Calculated properties

* formation of the RuH⁺/PF₃⁻ ion pair in electron collisions with free RuH(PF₃) molecules: CCSD(T)//ωB97X-D3(BJ) (remark: not checked against measurements; a ground state's spin is unsure) thermodynamic threshold energy at 0 K 10.72 eV